According to r2SCAN+D4, BiScTe₃ (22-1) (C2/c) has a surface energy γ of 0.33 J/m2.
According to DFT (r2SCAN), MgZn₃S₄ (P-43m) has a volumetric mass density of 3.56 g/cm³, an energy above the convex hull of competing phases of 19 meV atom⁻¹ and an energy of cohesion of 3.38 eV per atom.
At the Boltzmann equation in r2SCAN+U level, Mo2O3 (R-3c) (temperature: 300) (remark: without scattering by spins) shows a Tr(κph)/3 at 300 K from the phonon Boltzmann equation at the r2SCAN+U level of 30.00 W/(m K), a smallest principal value of the r2SCAN+U lattice thermal conductivity tensor at 300 K of 24.5 W/(m K) and a ratio of κph along the most conductive direction to that along the least conductive (300 K, Boltzmann equation, r²SCAN+U) of 1.68.
At the r2SCAN+rVV10 level, Cs₄Te₂Se₃S (Pm) shows a maximum acousto-optical figure of merit n⁶p²/(ρv³) for longitudinal sound waves of 15999.9 10⁻¹⁵ s³/kg, a Brillouin figure (n⁷p²/ρv)_max of 12136.1 10⁻⁹ m² s/kg, a pressure coefficient of the mean refractive index of 351.04 10⁻³ per GPa and a max. stress optical coefficient (SOC) of 858.5 per TPa.
According to phonons alone in r2SCAN, at 300 K, V₆IrSi (Pm-3) has an electron mean free path λ at 300 K (r2SCAN) of 1.6 nm.
At the optB86b-vdW level, NaC4 (Immm) shows a volumetric mass density of 1.54 g/cm³, an energy above the convex hull of competing phases of 33 meV atom⁻¹ and an electronic density of states at the Fermi level N(EF) of 0.20 per eV per atom.
At the DFT (PBEsol) level, Sc₂Hf₅N₈ (I4/mmm) shows a shear modulus of elasticity of 174 GPa and a Young's modulus E of 419 GPa.
At the DFT (r2SCAN) level, Mg6SeS5 (C2/m) shows an E_form of -1.63 eV per atom.